First-principles data

| Crystal | Symmetry | Case | Method | Result |
|---|---|---|---|---|
| Mo1 Nb1 Ta4 | C2/m | - | DFT (r2SCAN) | atomic volume 18 A^3/atom |
| Cl8 Cs2 Hg2 Pd1 | C2/m | on the lattice of Tl2PdHg2Cl8 | DFT (r2SCAN) | computed Eg 2.0 eV |
| Mn3Pt | P-4m2 | +4.5% biaxial strain in the (100) plane, other dimensions held | DFT-PBEsol | total magnetic moment per atom 0.0 Bohr magnetons per atom |
| Cd5MgS3Te3 | Cm | - | TPSSh | computed minimum direct band gap 1.478 eV |
| C15 NbCo2 | - | -1.2% uniaxial strain along [111] | DFT (r2SCAN) | mean density of states in a window of roughly ±0.2 eV centred on EF 1.458 states/eV per atom; strain energy 2.161 meV atom⁻¹; σ (uniaxial, tension positive) -4.525 GPa |
| Mo1 N2 Ru1 | R-3m | on the lattice of TiMoN2 | DFT (LDA) | mean density of states in a window of roughly ±0.2 eV centred on EF 0.961 states/eV per atom; mean magnitude of the group velocity on the Fermi surface 3.201 10⁵ m/s |
| BeHg3S2Se2 | R3m | - | HLE16 | computed Eg 0.6 eV |
| Bi2 In1 Sn2 Tl1 | Pc | - | DFT-PBEsol | atomic volume 28 A^3/atom |